First-principles data

amorphous-phase InGaZnO₄, In atom (neighbours O at 2.07, 2.11, 2.14, 2.17 and 2.20 Å; nearest metal Zn at 3.06 Å; 2.31 Å from the defect) at an O vacancy (charge +2; the missing O was bonded to 2 In, 1 Ga and 1 Zn; nearest metals In at 2.3 Å, Zn at 2.4 Å, In at 2.5 Å, Ga at 2.8 Å and Zn at 3.3 Å); r2SCAN (remark: such values missed their lab check, which had only other elements; a learned potential made the glass); quadrupole coupling C_Q of ¹¹⁵In: 156 MHz; field-gradient asymmetry η: 0.15